Calculations on the (100) surface of TiVGeSi3 [C2] (8.3 Å film) with WC (remark: doubtful: it includes the strain energy of another functional's geometry) yield a specific surface energy of 2.01 J m⁻².
With PBEsol, we obtain for the (1 1 1) face of iron [Fm-3m] (9.8 Å thin film) (remark: doubtful: the reference from which the result counts may be unsound) a specific surface energy of 3.13 J m⁻². As measured, Fe (Im-3m) has a mean surface energy of 1.95 J/m² (in ultra high vacuum or helium).
With r2SCAN, we obtain for the (1 0 1) face of tetragonal YBa₂Cu₃O₆ (11.1 Å thin film) a specific surface energy of 1.08 J m⁻².
With MACE-MPA-0 (machine-learned potential), we obtain for the (1 1 1) face of La₃Ga [Pm-3m] (11.4 Å thin film) a specific surface energy of 0.70 J m⁻².
With rVV10, we obtain for the (010) surface of Sb2SSeTe [P21/m] (8.1 Å film) (remark: doubtful: it includes the strain energy of another functional's geometry) a specific surface energy of 0.38 J m⁻².
With PET-OMAD-S (machine-learned potential), we obtain for the (11-20) face of TiWC [P3m1] (6.0 Å thin film) a specific surface energy of 3.59 J m⁻².
With PBEsol, we obtain for the (10-10) face of Y₂CO [R-3m] (4.0 Å thin film) a specific surface energy of 1.81 J m⁻².
With PBEsol, we obtain for the (0001) face of BaSn₃ [P6₃/mmc] (8.1 Å thin film) a specific surface energy of 0.56 J m⁻².
Calculations on the (001) surface of stishovite (SiO2) [P42/mnm] (9.4 Å film) with PBEsol+D3 (remark: doubtful: it includes the strain energy of another functional's geometry) yield a specific surface energy of 3.31 J m⁻². Experimentally, SiO2 (amorphous) has a mean surface energy of 0.26 J/m² (296 K, total surface energy (enthalpy), heat of solution).
Calculations on the (1 0 0) face of TaNb₃N₄ [Imm2] (5.9 Å thin film) with PBEsol yield a specific surface energy of 2.90 J m⁻².
With PBEsol, we obtain for the (100) surface of Pt3Se4Te2 [C2/m] (13.4 Å film) (remark: doubtful: it includes the strain energy of another functional's geometry) a specific surface energy of 0.83 J m⁻².
Calculations on the (1 0 0) face of monoclinic cobalt monogermanide (5.6 Å thin film) with r2SCAN (remark: doubtful: it includes the strain energy of another functional's geometry) yield a specific surface energy of 1.88 J m⁻².
Calculations on the (1 1 0) face of WMoSi₄ [Cmme] (3.9 Å thin film) with rSCAN (remark: doubtful: it includes the strain energy of another functional's geometry) yield a specific surface energy of 2.52 J m⁻².
Calculations on the (11-20) face of WSiC₂ [P6₃mc] (6.2 Å thin film) with r2SCAN+SOC (remark: doubtful: it includes the strain energy of another functional's geometry) yield a specific surface energy of 2.04 J m⁻².
Calculations on the (0001) face of corundum-type indium(III) oxide [R-3c] (14.6 Å thin film) with PBE (remark: doubtful: it includes the strain energy of another functional's geometry) yield a specific surface energy of 1.09 J m⁻².
With PBEsol, we obtain for the (11-20) face of In₂AsSb [P3m1] (8.9 Å thin film) a specific surface energy of 0.38 J m⁻².